First-principles data

HSE06 with spin–orbit coupling run on monoclinic CaBi2O4 (C2/m), electrons in the conduction band finished: highest power factor normalised by the relaxation time at 300 K = 3.6 ×10¹⁰ W/(m K² s), highest power factor normalised by the relaxation time at 600 K = 10 ×10¹⁰ W/(m K² s), highest power factor normalised by the relaxation time at 900 K = 18 ×10¹⁰ W/(m K² s)
DFT-r2SCAN run on Sr2Nb2O7 (Cmcm) finished: nearest-neighbour bond length d(Nb–O) = 1.85 angstrom, nearest-neighbour bond length d(Sr–O) = 2.49 angstrom
r²SCAN+U+rVV10 and HSE06 run on monoclinic FeC6O4Cl2·3H2O (C2/c) finished: ε∞ = 3.83, phonon contribution to the static permittivity = 3.50, refractive index n = 1.96, refractive index anisotropy (Δn) = 0.746, sub-gap reflectivity R = 0.105, electronic dipole polarizability = 26.7 Å³ per formula unit
r²SCAN+rVV10 run on chalcopyrite InGaSb2 (remark: may be too low, without LO-TO splitting) finished: upper limit of the phonon spectrum = 218 cm^-1